formula, space group, method, modulus of rigidity [GPa], Young's modulus (Y) [GPa]
Na₂NiH₄, "I4/mmm, #139", r²SCAN, 14, 36